| Crystal | System | Functional | Result | lab value |
|---|---|---|---|---|
| stannite-type copper cadmium tin sulfide | Va_Cu^0 defect, pure-element reservoirs, 32-atom supercell | MACE-MPA-0+D3(BJ) (machine-learned potential) | formation energy 0.60 eV | - |
| rock salt barium oxide (110) surface | 7.9 Å thin film | DFT-PBEsol | electron affinity 1.08 eV | BaO (Fm-3m): electron affinity 1 eV |